Simulation summary

B2 SiCo; GGA-PBEsol; total magnetic moment per atom: 0.27 μB/atom
Sr2MnO4 (001) surface (I4/mmm, #139), 18.8 Å thick layer; r²SCAN (remark: not the ground state; doubtful: it includes the strain energy of another functional's geometry); surface energy γ: 0.67 J/m^2
Al3InP4 (P-43m); GGA-PBE; calculated band-gap energy: 1.79 eV
PdAuSn8, slab model of the (010) surface, about 12 Å thick, orientation given in the ordered crystal's axes, with germanium in place of the outermost tin; GGA-PBE (remark: doubtful); density of states N(E) averaged over approximately E_F ± 0.2 eV: 0.339 states/eV per atom
Al6P2AsSb3 (Pmm2, #25), neutral antisite Al on the P sublattice (AlP) (site 2 of 2), 24 atoms/cell; GGA-PBE (remark: doubtful: the moment doesn't fit the electron count, so bands are partly filled on this k-mesh); total spin moment per cell: 0.733 μ_B; largest single-site spin moment (m_max): 0.064 μ_B
TiTaGe2Si2 (F222); DFT-LDA; density of states N(E) averaged over approximately E_F ± 0.2 eV: 0.273 states/eV per atom
Al3InN4 (P-43m); MACE-MPA-0 (machine-learned potential); S-wave velocity of the polycrystalline material: 4.726 km/s; θ_D from the mean sound velocity: 688.0 K
BaSrZrTiO6 (Pmmm); PBE+rVV10L; electron effective mass: 0.58 mₑ
cubic gallium(III) phosphide (110) surface, 11.7 Å thick layer; PET-OMAD-S (machine-learned potential); surface energy γ: 0.88 J/m^2 [expt.: surface energy = 1.5 J/m² (single crystal, (110) face, indentation bend fracture)]
Cd6Se2STe3 (P31m, #157); HSEsol (remark: doubtful: it includes the strain energy of another functional's geometry); E_mix (ref. Cd2STe and Cd2SeTe, both P3m1): -1.132 meV per atom
Sn3SSe2 (10-10) surface (P-3m1, #164), 14.4 Å thick layer; MACE-MPA-0 (machine-learned potential); surface energy γ: 0.17 J/m^2
CsCl-type MnRh; GGA-PBEsol; density of states N(E) averaged over approximately E_F ± 0.2 eV: 0.766 states/eV per atom; average v_F: 4.104 10⁵ m/s; degree of spin polarisation around E_F: 76.34 %; largest single-site spin moment (m_max): 3.385 μ_B [expt.: MnRh (tetragonal CuAu (L1_0) type, P4/mmm): ordered moment = 2.3 μB (for Mn, 77 K, neutron diffraction)]
CaV2As2 (P-3m1); GGA-PBE; lowest q = 0 optical phonon frequency ν_opt (minus sign if imaginary): 94.89 1/cm
β-carborundum (110) surface, H-capped slab of thickness 9.3 Å; GGA-PBE; calculated band-gap energy: 2.02 eV [expt.: bulk SiC (β (cubic, 3C), F-43m): band gap = 2.3 eV]
orthorhombic barium dihydride (010) surface, 4.1 Å thick layer; optB88-vdW; E_vac − E_CBM: 1.61 eV
1T-SnSe2 (P-3m1); PBE+D3(BJ); electron effective mass: 0.26 mₑ [expt.: electron mass = 2.9 m_e (trigonal, density-of-states)]
SnSi4C5 (P3m1, #156), neutral C vacancy (VC) (site 3 of 5), 30-atom simulation cell, with respect to the elemental phases; PBE+D3 (remark: doubtful: it includes the strain energy of another functional's geometry); energy of formation: 0.03 eV
In3PSbAs (Pmm2, #25); SevenNet-l3i5 (machine-learned potential); bulk modulus B: 45 GPa
fcc aluminium (001) surface, 6.0 Å thick layer; MACE-MPA-0 (machine-learned potential); surface energy γ: 0.97 J/m^2 [expt.: Al (fcc, Fm-3m): mean surface energy = 1.169 J/m² (polycrystal, ultrasonic measurement)]
Si7C (R3, #146), As incorporated on the C sublattice (AsC), 1-in-4 replacement; GGA-PBE; density of states N(E) averaged over approximately E_F ± 0.4 eV: 0.200 states/eV per atom
AlSb (F-43m), (110) surface, 13.1 Å film; RPBE; valence band maximum below the vacuum level: 4.75 eV [expt.: ionisation energy = 5.15 eV (single crystal, (110) face, photoelectric threshold)]
HfTiSi2 (010) surface (Pmc21, #26), 15.4 Å thick layer; MACE-MPA-0 (machine-learned potential); surface energy γ: 2.24 J/m^2
Ta12S12AsSe11 (P31m, #157); PBE+D3(BJ); cell parameter a: 5.826 Å; lattice parameter c: 23.93 Å
MgZnSnO4 (Imma, #74); GGA-PBE; electron effective mass: 0.21 mₑ